Simulation summary

r²SCAN predicts that B on Si's site with added H near the interface of HfO2/SiO2 on Si0.75Ge0.25(001) strained to Si (3.1 Å into the Si0.75Ge0.25 from interface 1, the upper (001) face of Si0.75Ge0.25 against SiO2) (remark: one site in one model; shallow levels aren't counted) has a stable charge across the gap of Si0.75Ge0.25 of 0.00 e.

HISS predicts that an O dangling bond (backed by one Si) with F in place of the O near the interface of SiO2 on Si0.75Ge0.25(110) strained to Si (5.8 Å into the amorphous SiO2 from interface 1) (remark: one site in one model; shallow levels aren't counted) has a stable charge across the gap of Si0.75Ge0.25 of 0.00 e.